Within ωB97M-V//PBE0-D3(BJ), the gas-phase reaction HfCl3(O2CH) → HfHCl3 + CO2 (remark: not checked against measurements) is found to have a ΔH$_{rxn}$ at 298 K of 176.7 kJ mol⁻¹, a reaction Gibbs energy, Δ$_r$G, at T = 298 K and p = 1 bar of 134 kJ mol⁻¹, a reaction Gibbs energy, Δ$_r$G, at T = 500 K and p = 1 bar of 104 kJ mol⁻¹ and a reaction Gibbs energy, Δ$_r$G, at T = 700 K and p = 1 bar of 74 kJ mol⁻¹.

the gas-phase reaction SiBr3CH3 → SiBr3 + CH3 was studied in ωB97M(2)//PBE0-D3(BJ) (remark: not checked against measurements), where its Δ$_r$H(298 K) equals 385.0 kJ mol⁻¹.

the gas-phase reaction NbF5 + H2O → NbF4(OH) + HF was studied in ωB97M(2)//PBE0-D3(BJ) (remark: not checked against measurements), where its ΔH$_{rxn}$ at 298 K equals 25.6 kJ mol⁻¹.

the gas-phase reaction Ir(acac)(cod) → Ir(acac) + cod (acac: acetylacetonate, cod: 1,5-cyclooctadiene) was studied in r²SCAN+rVV10//PBE0-D3(BJ) (remark: not checked against measurements), where its Δ$_r$H(298 K) equals 501.6 kJ mol⁻¹.

Within r²SCAN-D4//PBE0-D3(BJ), the gas-phase reaction MoEt6 → MoHEt5 + C2H4 (remark: not checked against measurements) is found to have a ΔH$_{rxn}$ at 298 K of 66.2 kJ mol⁻¹.

the gas-phase reaction Ge(OiPr)2 → GeH(OiPr) + Me2CO was studied in r²SCAN-D4//PBE0-D3(BJ) (remark: not checked against measurements), where its ΔH$_{rxn}$ at 298 K equals 159.1 kJ mol⁻¹.

the gas-phase reaction BCl2(OEt) → BHCl2 + MeCHO was studied in ωB97M-V//PBE0-D3(BJ) (remark: not checked against measurements), where its ΔH$_{rxn}$ at 298 K equals 201.4 kJ mol⁻¹, its reaction Gibbs energy, Δ$_r$G, at T = 298 K and p = 1 bar equals 151 kJ mol⁻¹, its reaction Gibbs energy, Δ$_r$G, at T = 500 K and p = 1 bar equals 116 kJ mol⁻¹ and its reaction Gibbs energy, Δ$_r$G, at T = 700 K and p = 1 bar equals 81 kJ mol⁻¹.

the gas-phase reaction BeEt2 → BeHEt + C2H4 was studied in ωB97M-V//PBE0-D3(BJ) (remark: not checked against measurements), where its ΔH$_{rxn}$ at 298 K equals 124.2 kJ mol⁻¹, its reaction Gibbs energy, Δ$_r$G, at T = 298 K and p = 1 bar equals 82 kJ mol⁻¹, its reaction Gibbs energy, Δ$_r$G, at T = 500 K and p = 1 bar equals 52 kJ mol⁻¹ and its reaction Gibbs energy, Δ$_r$G, at T = 700 K and p = 1 bar equals 22 kJ mol⁻¹.

the gas-phase reaction HfCp2Cl2 + Si(OH)3(Si(OH)3) → Hf(Si(OH)3)Cp2Cl + SiCl(OH)3 (second reactant: a molecular model of an oxygen vacancy, which is an Si-Si bond; surface modeled: silica) was studied in PW6B95-D3(BJ)//ωB97X-D3(BJ) (remark: not checked against measurements), where its Δ$_r$H(298 K) equals 40.4 kJ mol⁻¹.

Within r²SCAN-D4//ωB97X-D3(BJ), the gas-phase proton-transfer reaction AlCl3 + N2H4 → Al(NH2NH)Cl2 + HCl is found to have a Δ$_r$H(298 K) of 37.5 kJ mol⁻¹.

the gas-phase reaction WCl5 + HF → WFCl4 + HCl was studied in ωB97M(2)//PBE0-D3(BJ) (remark: spin-orbit coupling is treated only roughly), where its ΔH$_{rxn}$ at 298 K equals -14.2 kJ mol⁻¹.

the gas-phase reaction NiHI → Ni + HI was studied in r²SCAN-D4//PBE0-D3(BJ) (remark: not checked against measurements; spin-orbit coupling is treated only roughly; a ground state's spin is unsure), where its ΔH$_{rxn}$ at 298 K equals 227.9 kJ mol⁻¹.

the gas-phase reaction RuF6 + SiH4 → RuHF5 + SiH3F was studied in ωB97M-V//PBE0-D3(BJ) (remark: not checked against measurements; a species has a lower, rearranged form), where its ΔH$_{rxn}$ at 298 K equals -166.8 kJ mol⁻¹, its reaction Gibbs energy, Δ$_r$G, at T = 298 K and p = 1 bar equals -179 kJ mol⁻¹, its reaction Gibbs energy, Δ$_r$G, at T = 500 K and p = 1 bar equals -187 kJ mol⁻¹ and its reaction Gibbs energy, Δ$_r$G, at T = 700 K and p = 1 bar equals -193 kJ mol⁻¹.

the bimolecular gas-phase exchange SiH$_2$I$_2$ + Al(CH$_3$)$_3$ → SiHI$_2$CH$_3$ + AlH(CH$_3$)$_2$ was studied in CCSD(T)//ωB97X-D3(BJ) (remark: not checked against measurements), where its Δ$_r$H(298 K) equals -12.7 kJ mol⁻¹.

Within r²SCAN-D4//PBE0-D3(BJ), the gas-phase reaction SiH2I2 + NH3 → SiHI2(NH2) + H2 is found to have a ΔH$_{rxn}$ at 298 K of -54.4 kJ mol⁻¹.

Within PBE0-D3(BJ), the gas-phase reaction Ag(OEt) → Ag(OH) + C2H4 (remark: not checked against measurements) is found to have a ΔH$_{rxn}$ at 298 K of 70.9 kJ mol⁻¹ and a reaction entropy ΔS$_r$ (298 K, 1 bar) of 145 J/(mol K).

the gas-phase oxidative addition MoCp(CO)(NO) + HCl → MoHCpCl(CO)(NO) was studied in ωB97M-V//ωB97X-D3(BJ) (ωB97X-V for some structures) (remark: this method missed its lab check on transition metals' reaction enthalpies), where its Δ$_r$H(298 K) equals -162.6 kJ mol⁻¹, its ΔG$_r$ at 1 bar and 100 °C equals -107.0 kJ mol⁻¹, its ΔG$_r$ at 1 bar and 200 °C equals -91.8 kJ mol⁻¹, its ΔG$_r$ at 1 bar and 300 °C equals -76.6 kJ mol⁻¹ and its ΔG$_r$ at 1 bar and 400 °C equals -61.6 kJ mol⁻¹.

the gas-phase reaction SiH3Cl → SiHCl + H2 was studied in ωB97M-V//PBE0-D3(BJ), where its ΔH$_{rxn}$ at 298 K equals 191.5 kJ mol⁻¹, its reaction Gibbs energy, Δ$_r$G, at T = 298 K and p = 1 bar equals 152 kJ mol⁻¹, its reaction Gibbs energy, Δ$_r$G, at T = 500 K and p = 1 bar equals 125 kJ mol⁻¹ and its reaction Gibbs energy, Δ$_r$G, at T = 700 K and p = 1 bar equals 97 kJ mol⁻¹.

the gas-phase reaction Al(CH3)3 + Si(OH)3(Si(OH)3) → Al(Si(OH)3)(CH3)2 + Si(OH)3(CH3) (second reactant: a molecular model of an oxygen vacancy, which is an Si-Si bond; surface modeled: silica) was studied in r²SCAN-D4//ωB97X-D3(BJ) (remark: not checked against measurements; the pair has a much lower bound form, so the molecule may stay on the site instead), where its Δ$_r$H(298 K) equals -4.9 kJ mol⁻¹.

the gas-phase addition reaction of MoO$_2$F$_2$ with CH$_4$ giving Mo(CH$_3$O)(OH)F$_2$ was studied in CCSD(T)//ωB97X-D3(BJ) (remark: not checked against measurements), where its Δ$_r$H(298 K) equals 182.4 kJ mol⁻¹.

the gas-phase reaction SbH2(NEtMe) → SbH2(NHMe) + C2H4 was studied in ωB97M-V//PBE0-D3(BJ) (remark: not checked against measurements), where its ΔH$_{rxn}$ at 298 K equals 76.2 kJ mol⁻¹, its reaction Gibbs energy, Δ$_r$G, at T = 298 K and p = 1 bar equals 28 kJ mol⁻¹, its reaction Gibbs energy, Δ$_r$G, at T = 500 K and p = 1 bar equals -6 kJ mol⁻¹ and its reaction Gibbs energy, Δ$_r$G, at T = 700 K and p = 1 bar equals -39 kJ mol⁻¹.

Within r²SCAN-D4//PBE0-D3(BJ), the gas-phase reaction SbH2(OiPr) → SbH + iPrOH (remark: not checked against measurements) is found to have a ΔH$_{rxn}$ at 298 K of 93.7 kJ mol⁻¹.

Within PBE0-D3(BJ), the gas-phase reaction Ni(iPr-dad)2 → Ni(iPr-dad) + iPr-dad (iPr-dad: 1,4-diisopropyl-1,4-diazabutadiene) (remark: not checked against measurements; a ground state's spin is unsure) is found to have a Δ$_r$H(298 K) of 254.1 kJ mol⁻¹ and a reaction entropy ΔS at T = 298 K and p = 1 bar of 229 J/(mol K).

the gas-phase ligand exchange TiCl4 + SiH2I2 → TiCl3I + SiH2ClI was studied in CCSD(T)//ωB97X-D3(BJ) (remark: not checked against measurements), where its Δ$_r$H(298 K) equals -7.4 kJ mol⁻¹.

Within r²SCAN-D4//ωB97X-D3(BJ), the gas-phase ligand exchange Ir(EtCp)(chd) + Al(CH3)3 → Ir(CH3)(chd) + Al(EtCp)(CH3)2 (chd: 1,3-cyclohexadiene) (remark: not checked against measurements) is found to have a Δ$_r$H(298 K) of 162.7 kJ mol⁻¹.

Within CCSD(T)//PBE0-D3(BJ), the gas-phase reaction Hf(NHiPr)(NMe2)3 → HfH(NMe2)3 + HN=CMe2 (remark: not checked against measurements) is found to have a ΔH$_{rxn}$ at 298 K of 177.6 kJ mol⁻¹.

the gas-phase reaction AsCl3 + NH3 → AsCl2(NH2) + HCl was studied in PBE0-D3(BJ) (remark: not checked against measurements), where its ΔH$_{rxn}$ at 298 K equals 36.3 kJ mol⁻¹ and its reaction entropy ΔS$_r$ (298 K, 1 bar) equals 9 J/(mol K).

Within ωB97M-V//ωB97X-D3(BJ), the gas-phase protolysis TiCl4 + HN(CH3)2 → Ti(N(CH3)2)Cl3 + HCl (remark: this method missed its lab check on transition metals' reaction enthalpies) is found to have a Δ$_r$H(298 K) of 24.0 kJ mol⁻¹, a ΔG$_r$ at 1 bar and 100 °C of 25.5 kJ mol⁻¹, a ΔG$_r$ at 1 bar and 200 °C of 26.2 kJ mol⁻¹, a ΔG$_r$ at 1 bar and 300 °C of 26.8 kJ mol⁻¹ and a ΔG$_r$ at 1 bar and 400 °C of 27.3 kJ mol⁻¹.

the gas-phase reaction S(NMe2)2 → SH(NMe2) + MeN=CH2 was studied in ωB97M-V//PBE0-D3(BJ) (remark: not checked against measurements), where its ΔH$_{rxn}$ at 298 K equals 60.6 kJ mol⁻¹, its reaction Gibbs energy, Δ$_r$G, at T = 298 K and p = 1 bar equals 8 kJ mol⁻¹, its reaction Gibbs energy, Δ$_r$G, at T = 500 K and p = 1 bar equals -29 kJ mol⁻¹ and its reaction Gibbs energy, Δ$_r$G, at T = 700 K and p = 1 bar equals -66 kJ mol⁻¹.

the gas-phase reaction Zn(Me-amd)2 + H2O → Zn(OH)(Me-amd) + HMe-amd (Me-amd: N,N'-dimethylacetamidinato) was studied in CCSD(T)//PBE0-D3(BJ) (remark: not checked against measurements), where its ΔH$_{rxn}$ at 298 K equals 47.8 kJ mol⁻¹.

Within optB88-vdW//PBE0-D3(BJ), the gas-phase reaction CH3CHCHCCH → CH3CHCCCH + H (remark: not checked against measurements) is found to have a Δ$_r$H(298 K) of 397.2 kJ mol⁻¹.

the gas-phase reaction Al(hfac)Cl2 → Al(CF3)Cl2 + CF3C(O)CHCO (hfac: hexafluoroacetylacetonate) was studied in r²SCAN+rVV10//PBE0-D3(BJ) (remark: not checked against measurements), where its Δ$_r$H(298 K) equals 363.1 kJ mol⁻¹.